First-principles data

DFT (PBEsol) run on BaSrTi2O6 in Amm2 (remark: doubtful) finished: hole mass (harmonic mean over directions) = 1.141 m_e
GLLB-SC run on beta-quartz silica (remark: doubtful) finished: hole mass (harmonic mean over directions) = 3.786 m_e